Calculated properties

PBEsol run on rhombohedral CaCNSb (R3m), under an applied pressure of 1.5 GPa finished: volume = 21.5 Å³ per atom
PBEsol run on orthorhombic MnCoPdNi (Pmm2), +1.5% equibiaxial strain in (001) finished: lattice constant a = 2.675 Å, lattice constant b = 3.611 Å, lattice constant c = 5.149 Å, density = 9.316 g/cm³, mean distance to the nearest neighbour = 2.456 Å, shortest distance from Mn to its first shell of neighbours = 2.407 Å
HSE06@PBE run on rhombohedral NaLiNb₂O₆ (R3) finished: calculated band gap = 5.07 eV
PBE run on GeZr2O6 (C222) (remark: doubtful) finished: lattice constant a = 6.084 Å, lattice constant b = 10.19 Å, lattice constant c = 6.571 Å, mean distance from the Zr site to its 4 nearest neighbours = 1.954 Å